Simulation summary

| crystal | space group | case | theory | remark | result |
|---|---|---|---|---|---|
| Ca3GaZn2 | P4/mmm | (100) biaxial strain, ε = +0.5% | hybrid DFT (HSE06) | - | density of states within about 0.2 eV of the Fermi level 0.495 states/eV per atom; energy relative to the unstrained cell 0.229 meV/atom; mean in-plane stress, positive in tension 0.285 GPa |
| Bi2Fe | I4/mcm | - | PBEsol+DMFT | - | largest lasting moment of a d shell in the paramagnet 2.104 μB; largest instantaneous moment of a d shell 2.458 μB |
| Ti2Si3C5 | P3m1 | - | DFT (PBEsol) | without LO-TO splitting | highest zone-center phonon 830 cm-1 |
| silver indium ditelluride | R-3m | - | LDA (VWN) | - | mean Fermi velocity 6.889 10⁵ m/s |
| Ga2AlP2Sb | P3m1 | at 6 GPa | PET-MAD-S 1.6 (machine-learned potential) | - | volume 21.3 Å³/atom |
| Hf2Si3C5 | I-4m2 | - | DFT (PBEsol) | - | volume 12.3 Å³/atom |
| Hf3NbAl2C2 | P3m1 | - | DFT (PBEsol) | without LO-TO splitting | highest zone-center phonon 623 cm-1 |
| CrFeMn2Zr2 | C2/m | - | DFT (PBEsol) | doubtful | formation energy -0.21 eV/atom |